The (100) surface of CaRh2Ge2 (space group I4/mmm) (8.2 Å film) was studied in DFT-HSE06, where its E_vac − EF equals 4.14 eV.

Within optB88-vdW, the (001) surface of Ca2RhN2 (space group I4/mmm) (6.1 Å film) is found to have an E_vac − EF of 2.74 eV.

A (100) film of Pd4Au4Bi (about 9 Å thick (on the ordered crystal's own axes), with Cu for the outermost Au) was studied in DFT-PBEsol, where its E_vac − EF equals 4.59 eV.

Within DFT-r2SCAN, a (010)-oriented surface of Sc5TiAs6 (space group C2/m) (5.7 Å thick film) is found to have an E_vac − EF of 3.81 eV.

The (10-10) surface of Sc2Zr3N4 (space group P-3m1) (11.1 Å film) was studied in DFT-HSE06, where its E_vac − EF equals 3.44 eV.

Within rev-vdW-DF2, the (100) surface of Au2Zn2In (space group P4/mbm) (3.9 Å film) (remark: doubtful) is found to have an E_vac − EF of 4.56 eV.

Within TM, a (001) film of CaPtH4 (≈10-Å-thick layer with the outermost H substituted by Cl, indices in the ordered crystal's lattice basis) (remark: doubtful) is found to have an E_vac − EF of 4.07 eV.

A (110)-oriented surface of VRh (space group P4/mmm) (21.0 Å thick film) was studied in DFT-r2SCAN, where its E_vac − EF equals 4.60 eV.

A (100)-oriented surface of CaMg2Cu2 (space group I4/mmm) (8.3 Å thick film) was studied in DFT-HSE06, where its E_vac − EF equals 3.57 eV.

Within DFT-PBEsol, a (10-11)-oriented surface of Au4Zn (space group R-3m) (5.0 Å thick film) is found to have an E_vac − EF of 4.89 eV.

Within optB88-vdW, a sheet of NbMo3S8 is found to have an E_vac − EF of 6.06 eV.

A (110)-oriented surface of ScPtAgZn (space group F-43m) (6.8 Å thick film) was studied in DFT-r2SCAN, where its E_vac − EF equals 4.11 eV.